DFT results

We ran WC on tetragonal Pb2ZrTiO6 (lead zirconate titanate 50/50) [I4mm, tetragonal] and found that its volume is 13 A^3/atom.
We ran GGA-PBE on orthorhombic zirconium titanium silicide (ZrTiSi4) [F222, orthorhombic] (biaxial ε_∥ = +0.8%, (001) plane) and found that its volume is 16 A^3/atom.